At the DFT (r2SCAN) level, the vanadium tungsten silicide VWSi (No. 189) shows a calculated band-gap energy of 0.00 eV.